First-principles data

A Cl atom (bonded to Si, and to Hf of the surface) of intact adsorbed SiMe3Cl on clean m-HfO₂(001) (areal coverage of 0.95 per square nanometer) was studied in HSE06 ΔSCF on r2SCAN+rVV10 geometries (remark: its lab check passed, but had no case like this; the surface is metastable, as it has a lower form; at best metastable, as a reacted form is lower; a bond of the surface opens), where its BE(Cl 2p3/2) relative to E_vac of the surface prior to adsorption (single-line experimental calibration) equals 206.34 eV.